DFT results

Crystal	Space group	Case	Theory	Density of states within about 0.2 eV of the Fermi level [states/eV per atom]	Largest spin moment on one atom [μB]	Energy relative to the unstrained cell [meV/atom]	Mean in-plane stress, positive in tension [GPa]
Sc3CoIn2	P4/mmm, tetragonal	+1.2% biaxial strain in the (110) plane	r2SCAN meta-GGA	0.343	1.583	2.998	1.919